Computed values

Ga₃B₃N₅As [P3m1] by LDA (remark: doubtful) -> density of electronic states g(E) within roughly 0.4 eV on either side of the Fermi level 0.111 states/eV per atom
TaWO₄ [P4̄2₁m], under uniaxial strain of -1.5% in the [100] direction by PBE -> density of electronic states g(E) within roughly 0.4 eV on either side of the Fermi level 0.359 states/eV per atom
Ta₄BC [I422] by optB88-vdW -> density of electronic states g(E) within roughly 0.4 eV on either side of the Fermi level 0.437 states/eV per atom
RbC8 [Fddd] by PBE+D3 (remark: doubtful) -> density of electronic states g(E) within roughly 0.4 eV on either side of the Fermi level 0.183 states/eV per atom
Ta₂NbMoSe₈ [Imm2] by r²SCAN+rVV10 (remark: doubtful) -> density of electronic states g(E) within roughly 0.4 eV on either side of the Fermi level 0.553 states/eV per atom
Ru2CoPdSi8 [R3m] by PBE -> density of electronic states g(E) within roughly 0.4 eV on either side of the Fermi level 0.374 states/eV per atom
Ti₃Mo₅CN₇ [Cm], (010) plane strained biaxially by +3.6% by PW91 -> density of electronic states g(E) within roughly 0.4 eV on either side of the Fermi level 0.394 states/eV per atom
Hf₂Ti₂AlN₃ [P3̄m1], (0001) plane strained biaxially by +0.75% by PBEsol -> density of electronic states g(E) within roughly 0.4 eV on either side of the Fermi level 0.297 states/eV per atom, elastic strain energy 1.767 meV atom⁻¹, average in-plane stress (σ_xx + σ_yy)/2 (tensile > 0) 3.188 GPa